linear response in PBEsol, with spin-orbit coupling gives RaAgAu (P-6m2) an electron-phonon coupling λ, with spin-orbit coupling of 0.22. linear response in PBEsol, with spin-orbit coupling gives Li3MgPb4 (Im-3m) an electron-phonon coupling λ, with spin-orbit coupling of 1.07. linear response in PBEsol, with spin-orbit coupling gives TiReTc2 (Fm-3m) an electron-phonon coupling λ, with spin-orbit coupling of 0.83. linear response in PBEsol, with spin-orbit coupling predicts that BaPb (Cmcm) has an electron-phonon coupling λ, with spin-orbit coupling of 0.23. linear response in PBEsol, with spin-orbit coupling predicts that InPb3 (Pm-3m) has an electron-phonon coupling λ, with spin-orbit coupling of 2.01.